Simulation summary

Formula; System; Theory; Remark; Result
germanium-I; defect pair of substitutional N and substitutional N (NGe–NGe), at the measured lattice, charge 0, D3d symmetry, local vibrational mode: the 3rd highest of 3; r2SCAN meta-GGA; "a nearby empty level may soften the modes too much; the cell may be too small"; Δω_harm (¹⁴N → ¹⁵N at both defect N sites) -4.5 cm^-1
reaction H2O* → OH* + H* on Si-terminated IrSi(011) (axes b < a < c) precovered with 5.1 OH per nm²; surface cell area 1.57 nm²; r2SCAN+rVV10//rev-vdW-DF2; "the same calculation in rev-vdW-DF2 missed its lab check on clean surfaces' barriers; the layer rearranges into a higher form than its reference, and a lower one may exist"; transition-state energy relative to the separately adsorbed products 1.15 eV